Calculated properties

1. Sn3Li2O7 (C2/m), gap: HSE06, wavelength: 589, thickness: 500: an independent-particle absorption spectrum (r2SCAN+rVV10, shifted to HSE06's gap) νd 37.8
2. BiYO2I2 (P4mm), gap: HSE06, wavelength: 775, thickness: 500: an independent-particle absorption spectrum (r2SCAN, shifted to HSE06's gap) νd 13.6
3. PtC2O2Cl2 (Cmcm), gap: HSE06, wavelength: 589, thickness: 500: an independent-particle absorption spectrum (r2SCAN+D4, shifted to HSE06's gap) νd 20.7
4. TlLiK2Cl6 (Fm-3m), gap: HSE06, wavelength: 589, thickness: 500: an independent-particle absorption spectrum (r2SCAN+rVV10, shifted to HSE06's gap) νd 19.1
5. LiAlS2O8 (P-4), gap: HSE06, wavelength: 589, thickness: 500: an independent-particle absorption spectrum (r2SCAN, shifted to HSE06's gap) νd 85.3
6. Tb2O3 (C2/m), gap: HSE06, wavelength: 589, thickness: 500: an independent-particle absorption spectrum (PBE, shifted to HSE06's gap) νd 44.9
7. BiLuO3 (Pnma), gap: HSE06, wavelength: 589, thickness: 500: an independent-particle absorption spectrum (r2SCAN, shifted to HSE06's gap) νd 22.2
8. V2InRb3O8 (P-3m1), gap: HSE06, wavelength: 589, thickness: 500: an independent-particle absorption spectrum (r2SCAN, shifted to HSE06's gap) νd 30.6
9. double perovskite AlNaK2H6, gap: HSE06, wavelength: 589, thickness: 500: an independent-particle absorption spectrum (r2SCAN, shifted to HSE06's gap) νd 26.9
10. TiNBr (Pca21), gap: HSE06, wavelength: 589, thickness: 500: an independent-particle absorption spectrum (r2SCAN+rVV10, shifted to HSE06's gap) νd 10.3
11. AuFeK2F6 (Fm-3m), gap: HSE06, wavelength: 589, thickness: 500: an independent-particle absorption spectrum (r2SCAN+U, shifted to HSE06's gap) νd 11.8
12. M-type TaLuO4 (C2/c), gap: HSE06, wavelength: 589, thickness: 500: an independent-particle absorption spectrum (r2SCAN, shifted to HSE06's gap) νd 43.5